Computed values

1. AlI3_ad on the CoAl(110) facet terminated by both Al and Co and already bearing CH2CHCH2 at a surface density of 3.3 nm⁻², slab cell with a surface area of 0.91 nm²: rev-vdW-DF2 minimum adsorbate–surface Al–Co distance 2.34 Å, minimum Al-Al bond length between adsorbate and surface 3.11 Å, minimum adsorbate–surface I–Co distance 2.64 Å, maximum Al-I bond length within the adsorbate 2.75 Å